Computed values

[r²SCAN] Ca₂AuGa in Fm3̄m, (110) facet, 7.6 Å thick film (remark: doubtful): near-Fermi-level density of states (DOS, window half-width ≈ 0.2 eV) = 0.720 states/eV per atom
[HISS] FePt₄Pd in P4/mmm: near-Fermi-level density of states (DOS, window half-width ≈ 0.2 eV) = 0.377 states/eV per atom, electron spin polarization in an energy window around EF = -26.75 %, maximum site-projected spin moment = 3.405 μB
[HSE06] SrNi4In2 in I4/mcm, (101) surface, 5.5 Å film: near-Fermi-level density of states (DOS, window half-width ≈ 0.2 eV) = 0.363 states/eV per atom
[r²SCAN] Hf3Zr2C2N3 in I4mm, (110) surface, 6.8 Å film: near-Fermi-level density of states (DOS, window half-width ≈ 0.2 eV) = 0.224 states/eV per atom
[vdW-DF-C09] Mg₄ZnGa in P4/mmm, (110) facet, 9.2 Å thick film (remark: doubtful): near-Fermi-level density of states (DOS, window half-width ≈ 0.2 eV) = 0.340 states/eV per atom
[BEEF-vdW] rock-salt scandium monoselenide in Fm3̄m, (110) facet, 21.0 Å thick film: near-Fermi-level density of states (DOS, window half-width ≈ 0.2 eV) = 0.700 states/eV per atom
[HSEsol] Sc₅CO₅ in C2/m, (100) facet, 9.4 Å thick film: near-Fermi-level density of states (DOS, window half-width ≈ 0.2 eV) = 0.400 states/eV per atom
[HISS] Y₂RhSn in P2₁/m, (100) facet, 11.6 Å thick film: near-Fermi-level density of states (DOS, window half-width ≈ 0.2 eV) = 0.511 states/eV per atom
[PBEsol] Mo₈Ru in I4/mmm, (110) facet, 19.8 Å thick film: near-Fermi-level density of states (DOS, window half-width ≈ 0.2 eV) = 1.031 states/eV per atom
[PBEsol] Zr₄AuGaN₂ in P6̄m2, (112̄0) facet, 8.1 Å thick film: near-Fermi-level density of states (DOS, window half-width ≈ 0.2 eV) = 0.624 states/eV per atom
[HSE06] Ba₂As in I4/mmm: near-Fermi-level density of states (DOS, window half-width ≈ 0.2 eV) = 0.456 states/eV per atom
[PBEsol] Mn₂Co₃Al in Cmmm, (010) facet, 11.9 Å thick film: near-Fermi-level density of states (DOS, window half-width ≈ 0.2 eV) = 0.766 states/eV per atom, electron spin polarization in an energy window around EF = 24.20 %, maximum site-projected spin moment = 3.007 μB
[r2SCAN+D3(BJ)-ATM] Sc₂AgGa₂ in P4/mbm, (100) facet, 13.4 Å thick film: near-Fermi-level density of states (DOS, window half-width ≈ 0.2 eV) = 0.772 states/eV per atom
[HSE06] PdNiSn, (010)-cut slab, thickness t ≈ 9 Å (ordered-cell indices), Au substitution at the outermost Pd sites: near-Fermi-level density of states (DOS, window half-width ≈ 0.2 eV) = 0.315 states/eV per atom
[PBEsol] Ag₂Cu₄Al in R3m, (112̄0) facet, 5.5 Å thick film (remark: doubtful): near-Fermi-level density of states (DOS, window half-width ≈ 0.2 eV) = 0.397 states/eV per atom
[BEEF-vdW] HfIrGe in Pnma, (100) facet, 6.5 Å thick film: near-Fermi-level density of states (DOS, window half-width ≈ 0.2 eV) = 0.695 states/eV per atom
[HISS] Sc₂SbTe in R3̄m, (112̄0) facet, 4.1 Å thick film: near-Fermi-level density of states (DOS, window half-width ≈ 0.2 eV) = 0.659 states/eV per atom
[r²SCAN] HfZr₂CN₂ in I4/mmm, (110) facet, 11.4 Å thick film: near-Fermi-level density of states (DOS, window half-width ≈ 0.2 eV) = 0.255 states/eV per atom
[BEEF-vdW] Rh₅Cu in C2/m, (110) facet, 6.8 Å thick film: near-Fermi-level density of states (DOS, window half-width ≈ 0.2 eV) = 1.833 states/eV per atom
[PBEsol] La₄RuAu in C2/c, (100) facet, 8.3 Å thick film: near-Fermi-level density of states (DOS, window half-width ≈ 0.2 eV) = 1.204 states/eV per atom
[r2SCAN+SOC] ZrAg₅ in P4/mmm, (110) facet, 6.2 Å thick film: near-Fermi-level density of states (DOS, window half-width ≈ 0.2 eV) = 0.484 states/eV per atom
[optB86b-vdW] MgZnIn, (112̄0)-cut slab, around 9 Å in thickness (remark: doubtful): near-Fermi-level density of states (DOS, window half-width ≈ 0.2 eV) = 0.489 states/eV per atom
[HSE06] PtFeO₂ in R3̄m, (112̄0) facet, 4.2 Å thick film (remark: doubtful: the run may have ended in a false, metastable or unconverged electronic or spin state): near-Fermi-level density of states (DOS, window half-width ≈ 0.2 eV) = 0.109 states/eV per atom, electron spin polarization in an energy window around EF = -36.75 %, maximum site-projected spin moment = 3.675 μB
[r²SCAN] Rh₂PdZn₃ in P4/mmm, (110) facet, 8.4 Å thick film (remark: doubtful): near-Fermi-level density of states (DOS, window half-width ≈ 0.2 eV) = 0.499 states/eV per atom